DFT results

## ordered SrCaSi₀.₅Ge₀.₅ (Imma), biaxial ε∥ = -3%, (001) plane
GLLB-SC results
directionally averaged hole effective mass (harmonic mean): 0.390 mₑ

## SnZnS₂ (P6₃mc)
vdW-DF-cx results
directionally averaged hole effective mass (harmonic mean): 0.608 mₑ

## RbNiO6I (P312)
PBEsol results
remark: doubtful
directionally averaged hole effective mass (harmonic mean): 4.202 mₑ

## In₂Al₄P₅Sb (P3m1)
SCAN+rVV10 results
directionally averaged hole effective mass (harmonic mean): 0.280 mₑ

## HfTi2Ni4Sb4 (Ama2), on the lattice of HfTi2Pt4Sb4
r2SCAN results
remark: doubtful
directionally averaged hole effective mass (harmonic mean): 0.604 mₑ

## C₇H₅IO₂ (P2₁), pressure: 3 GPa
r2SCAN+rVV10+SOC results
directionally averaged hole effective mass (harmonic mean): 1.246 mₑ

## ordered MgHf₀.₅Zr₀.₅N₂ (P2/m), +2% biaxial strain in (001), no Poisson relaxation
PBEsol results
directionally averaged hole effective mass (harmonic mean): 0.467 mₑ
total energy per atom referenced to zero strain: 12.86 meV atom⁻¹
average in-plane stress (tensile positive): 8.791 GPa

## C₂₀H₂₈I₂O₄ (P2₁/c)
PBEsol+D3(BJ) results
remark: doubtful
directionally averaged hole effective mass (harmonic mean): 3.584 mₑ

## Ba₅BiPO₂ (Cm)
PBEsol results
directionally averaged hole effective mass (harmonic mean): 0.931 mₑ

## NaAlGeSe₄ (I4̄)
mBEEF results
remark: doubtful: it relaxed to a cell whose proportions differ from the given one's by over 8%
directionally averaged hole effective mass (harmonic mean): 1.667 mₑ

## Y6MoO12 (R-3)
r2SCAN results
remark: doubtful
directionally averaged hole effective mass (harmonic mean): 2.170 mₑ

## ordered GaP₀.₈₇₅Sb₀.₁₂₅ (I4̄2m), biaxial ε∥ = -0.8%, (001) plane
r2SCAN results
directionally averaged hole effective mass (harmonic mean): 0.219 mₑ
total energy per atom referenced to zero strain: 1.279 meV atom⁻¹
average in-plane stress (tensile positive): -1.132 GPa

## Al2Se3 (I41md)
WC results
directionally averaged hole effective mass (harmonic mean): 0.537 mₑ

## BaCaZnSe₃ (P1), P1 atomic arrangement with 67% mixed pairs
PBEsol results
directionally averaged hole effective mass (harmonic mean): 0.446 mₑ
energy relative to the ordered Cmcm structure: 86.79 meV atom⁻¹

## Cd₃Zn₄Te₇ (Cm)
r2SCAN results
directionally averaged hole effective mass (harmonic mean): 0.245 mₑ
isotropic shear modulus μ (Hill approximation): 19.47 GPa
polycrystalline Young's modulus (Hill): 51.08 GPa
νH: 0.312
longitudinal wave speed cL in a polycrystal: 3.547 km s⁻¹

## cadmoselite (cadmium selenide), shear strain of +6.75% between the [0001] and [112̄0] directions
r2SCAN results
directionally averaged hole effective mass (harmonic mean): 0.275 mₑ
total energy per atom referenced to zero strain: 5.262 meV atom⁻¹
shear stress component: 0.865 GPa
measured: unstrained CdSe (P63mc): hole mass = 0.6 m_e

## Sr₃As₂O₈ (R3̄m)
r2SCAN results
directionally averaged hole effective mass (harmonic mean): 2.219 mₑ

## Mg6GeO8 (Fm-3m), +1.6% biaxial strain in the (001) plane, other dimensions held
PBEsol results
remark: doubtful: two programs disagree under PBEsol
directionally averaged hole effective mass (harmonic mean): 1.149 mₑ

## InAlO₃ (R3c), biaxial ε∥ = -1%, (0001) plane
SCAN results
directionally averaged hole effective mass (harmonic mean): 2.290 mₑ
total energy per atom referenced to zero strain: 3.911 meV atom⁻¹
average in-plane stress (tensile positive): -5.369 GPa

## C₁₂H₈AuN₅O₃ (C2)
TASK results
directionally averaged hole effective mass (harmonic mean): 5.693 mₑ

## ordered Hg₀.₃₇₅Cd₀.₆₂₅S₀.₈₇₅Se₀.₁₂₅ (P3m1), lattice fixed to that of Hg₃Zn₅S₇Se
r2SCAN results
directionally averaged hole effective mass (harmonic mean): 0.298 mₑ

## ilmenite-type magnesium metasilicate, uniaxially strained by -1.5% along [11̄00]
AK13 results
remark: doubtful
directionally averaged hole effective mass (harmonic mean): 2.788 mₑ

## Li₂CdGeS₃Se (Cm)
r2SCAN results
remark: doubtful: two programs disagree under PBEsol
directionally averaged hole effective mass (harmonic mean): 1.477 mₑ

## CaPb₄Se₅ (I4/m)
PBEsol results
directionally averaged hole effective mass (harmonic mean): 0.264 mₑ
median of the optical transition energies: 2.755 eV